[r2SCAN+rVV10] ZnAs2Cl2 in P2/m, (103) slab: surface energy = 0.39 J/m2
[DFT (r2SCAN)] CuBS2 in P-4m2, (112) surface: surface energy = 0.21 J/m2
[DFT (r2SCAN)] Re4Mg2Si5 in Ibam, (121) slab: surface energy = 1.72 J/m2
[r2SCAN+rVV10] Ga2GeAs2 in Imm2, (110) surface: surface energy = 1.01 J/m2
[DFT (r2SCAN)] CaSr2SbO6 in P21/c, (10-3) slab: surface energy = 0.86 J/m2
[DFT (r2SCAN)] Re6W2B in P-3m1, (01-13) slab: surface energy = 2.64 J/m2
[DFT (r2SCAN)] K2GeH2 in P-1, (010) surface: surface energy = 0.14 J/m2
[DFT (r2SCAN)] Zn3HgAg2Tl2As4Se12 in P1, (100) slab: surface energy = 0.32 J/m2